Calculated properties

| Formula | Case | Theory | Remark | E_des(etch product) [eV] |
|---|---|---|---|---|
| fluorinated (-111) facet of m-ZrO2 carrying 18.0 F per square nanometre | reaction Zr(PMe3)* + 4 F* → Zr vacancy + ZrF4(PMe3)(g) at a top Zr atom (originally bonded to 6 F; already out on the surface, 6.4 Å from its lattice site), for a reconstructed variant of the surface, lateral cell area 1.33 nm² | rev-vdW-DF2//r2SCAN+rVV10 | not checked against measurements; a state may be metastable; the surface has many rebuilt forms, and lower ones may exist; the surface is metastable, as it has a lower form | 2.63 |